RhV(110) surface (#65) / r2SCAN / work function Φ: 4.71 eV
NiFe4 (#69) / r2SCAN / hyperbolic window width ΔE: 0.00 eV / C*_ab: 2 / L* value: 79 / a* (CIE 1976 L*a*b*): 0.00 / colour coordinate b*: 2 / smallest principal value of ħω_p: 6.26 eV
YRuGa3 (Pm-3m) / r2SCAN, from the optical spectrum / ħω_p (Drude): 3.43 eV
MnCoBi2O6 (#15) / PBEsol+U, on the structure from r2SCAN+U, of the electrons alone, at long wavelengths / double refraction: 0.130 / RI: 3.052
B1 NbC / r2SCAN+rVV10, with independent particles / film k at 248 nm: 2.56 / film refractive index at 248 nm: 2.57
La2SiO5 (#14) / HSE06 / computed bandgap: 6.21 eV; vs experiment: optical gap = 4.94 eV (undoped, indirect-allowed Tauc plot, diffuse reflectance)
GaZnAgTe3 (#20) / r2SCAN+rVV10 / K_0: 50 GPa
rock-salt LiCl / perturbation theory (r2SCAN) / electronic relative permittivity ε_el provided to AMSET: 2.8
Y6Ir2O (P21/c) / r2SCAN / volume per atom: 23.6 A^3/atom
V2Mn3O8 (#64) / r2SCAN+U / formation enthalpy: -2.30 eV/atom
MnLaC (#129) / r2SCAN+rVV10 / spin polarisation P of the electric current: -23 % / v_F (rms): 3.18 10⁵ m/s / minimum plasma frequency over all directions: 2.42 eV / resistivity scaling figure of merit ρ_0 × λ: 16.4 10⁻¹⁶ Ω m² / (ρλ)_min (best transport axis): 13.8 10⁻¹⁶ Ω m² / ρ × λ (worst-case axis): 26.7 10⁻¹⁶ Ω m²
Ti2CdC (P63/mmc) / PBEsol / magnetic moment per atom: 0.00 μB per atom
SrGa2S4 (Cccm) / DD-RSH-CAM with spin-orbit coupling / computed DD-RSH-CAM minimum direct gap minus fundamental gap: 0.10 eV
Ba3SrMo4O16 (P-4) / r2SCAN+U / theoretical density: 4.86 g/cm³ / signed distance to the hull of all other phases (positive above): 4 meV/atom
TiCdLi2O4 (#13) / r2SCANh / computed bandgap: 4.23 eV
alpha-GaGeTe / r2SCAN+D4 / κ_L along the highest-κ direction at 300 K (r2SCAN, BTE): 20.57 W/m·K
β-Mo2HfO8 (#15) / r2SCANh / magnetic moment per atom: 0.00 μB per atom
V2CuO6 (#2) / Boltzmann equation in the hybrid HSE06 / κ_C/(κ_P + κ_C) at 300 K (phonon BTE, HSE06): 9.88 % / average phonon broadening relative to mode frequency at 300 K from the BTE with the HSE06 hybrid functional: 3.13 %
Zn4TeS3 (#215) / r2SCAN+rVV10 / formation enthalpy: -0.81 eV/atom
L12 SnPd3 / r2SCAN / modulus of rigidity: 62 GPa / Young's modulus: 165 GPa
TaCuRb2Te4(001) surface (#70) / r2SCAN / ionisation energy: 4.30 eV
GaInAg2Te4 (#82) / AMSET without the carriers' screening of phonons (r2SCAN's bands fitted to HSE06's, with spin-orbit coupling) / AMSET-predicted Seebeck coefficient α at n_h = 10¹⁹ cm⁻³ and T = 600 K: 347 μV K⁻¹ / Fröhlich scattering rate for holes in the pristine material at 600 K: 58.7 per ps
AgZn2GaS4 (I-42m) / r2SCAN+rVV10 / formation enthalpy: -0.79 eV/atom
Al2CaO4 (#4) / HSE06 / computed E_g (direct): 6.18 eV